Simulation summary

V$_{2}$RuPt (Pmmm, #47), 4/4 superlattice by DFT (PBEsol) -> volume 13.5 Å³/atom
CeAuSi (P63mc) by MACE-MPA-0 (machine-learned potential) -> volume 22.0 Å³/atom
TaPd$_{5}$ (C2/m, #12) by PET-OMAD-S (machine-learned potential) -> volume 14.8 Å³/atom
Y3PSbAs (Pmmn), 2 + 2 superlattice by HSE06 hybrid DFT -> volume 25.6 Å³/atom
Sr$_{2}$Sb$_{2}$O$_{4}$BrCl (Pm, #6), 1/1 superlattice by HSE06 hybrid DFT -> volume 22.1 Å³/atom
HfTiI5Br (Amm2), 2 + 2 superlattice by rev-vdW-DF2 -> volume 35.0 Å³/atom
Y$_{4}$CdAuZn$_{2}$ (Pmm2, #25), 1/1 superlattice by r2SCAN meta-GGA -> volume 23.5 Å³/atom
LaCoInGaBi (Pmmm, #47), 1/1 superlattice by r2SCAN meta-GGA -> volume 24.1 Å³/atom
AgCu2InBi2 (P-4m2) by r2SCAN meta-GGA -> volume 22.2 Å³/atom
copper germanium sulfide (Imm2, #44) by DFT (PBEsol) -> volume 18.0 Å³/atom
Zn₂Hg₄TeSSe₄ (Cm), 2/2 superlattice by MACE-MPA-0 (machine-learned potential) -> volume 28.6 Å³/atom
LuScH₂Br₄ (P6̄m2), 1/1 superlattice by rev-vdW-DF2 -> volume 20.1 Å³/atom